First-principles data

Task: estimate the DD-RSH-CAM result for a Cr atom occupying a Zr lattice site (Cr_Zr) in monoclinic ZrO₂ (P2₁/c).
Answer: distance from the Cr atom to its nearest neighbour, O (charge -1) 1.93 Å, displacement of the Cr atom from the lattice site (charge -1) 0.27 Å, distance from the Cr atom to its nearest neighbour, O (charge -2) 2.00 Å and displacement of the Cr atom from the lattice site (charge -2) 0.49 Å

Q: What does DD-RSH-CAM give for a Cr atom occupying a Ba lattice site (Cr_Ba) in rhombohedral BaTiO₃?
A: The distance from the Cr atom to its nearest neighbour, O (charge +3) is 1.50 Å, the displacement of the Cr atom from the lattice site (charge +3) is 1.24 Å, the distance from the Cr atom to its nearest neighbour, O (charge +1) is 1.84 Å, the displacement of the Cr atom from the lattice site (charge +1) is 1.03 Å, the distance from the Cr atom to its nearest neighbour, O (charge 0) is 2.03 Å and the displacement of the Cr atom from the lattice site (charge 0) is 1.23 Å.

Q: What does HSE give for a Cr atom occupying a Zn lattice site (Cr_Zn) in ZnO (zinc oxide)?
A: The distance from the Cr atom to its nearest neighbour, O (charge +2) is 1.77 Å, the displacement of the Cr atom from the lattice site (charge +2) is 0.01 Å, the distance from the Cr atom to its nearest neighbour, O (charge +1) is 1.87 Å and the displacement of the Cr atom from the lattice site (charge +1) is 0.07 Å.

Task: estimate the HSE result for interstitial Cr in alpha-SnO (P4/nmm).
Answer: distance from the Cr atom to its nearest neighbour, O (charge +1) 1.95 Å and distance from the Cr atom to its nearest neighbour, O (charge 0) 1.96 Å

Task: estimate the HSE result for a Cr atom occupying an Al lattice site (Cr_Al) in α-Al₂O₃ (R3̄c).
Answer: distance from the Cr atom to its nearest neighbour, O (charge +2) 1.68 Å, displacement of the Cr atom from the lattice site (charge +2) 0.04 Å, distance from the Cr atom to its nearest neighbour, O (charge +1) 1.83 Å, displacement of the Cr atom from the lattice site (charge +1) 0.01 Å, distance from the Cr atom to its nearest neighbour, O (charge 0) 1.93 Å and displacement of the Cr atom from the lattice site (charge 0) 0.04 Å